DFT results

compound  space group  system  method  remark  result
intermetallic TaNbRu6  P4/mmm  silver on the ruthenium site (next to 8 Ru and 4 Ta), 1 of 24 replaced  DFT (PBEsol)  -  density of states within about 0.4 eV of the Fermi level 1.054 states/eV per atom
zinc-blende indium nitride  -  (110) surface plane, 5.4 Å thick  TPSS  doubtful: it includes the strain energy of another functional's geometry  surface energy 1.38 J/m²
chalcopyrite CuInSe2  I-42d  neutral Cu interstitial, 32-atom cell, from the pure elements  DFT (PBE)  -  defect formation energy 1.63 eV
W4Ge3Si5  Amm2  aluminum on the germanium site (site 2 of 3), 1 of 6 replaced  r2SCAN meta-GGA  -  lattice constant a 3.246 Å; lattice constant b 6.499 Å; lattice constant c 15.94 Å; mean distance from the doped site to its 10 nearest neighbours 2.673 Å; change in volume per atom -0.123 %
Ge2N2O  Cmc2_1  (010) surface plane, 5.8 Å thick  DFT (PBEsol)  -  theoretical smallest direct gap 1.621 eV
lonsdaleite (C)  P63/mmc  (10-11) surface, 8.7 Å film, hydrogen-capped  DFT (PBE)  -  electron affinity 0.84 eV
Si3H  -  nanosheet  DFT (PBEsol)  -  lattice constant a 3.847 Å; height between the outermost atoms 10.03 Å
intermetallic Nb2Rh5Cu2Al5  P4mm  -  DFT (PBE)  -  density of states within about 0.4 eV of the Fermi level 0.447 states/eV per atom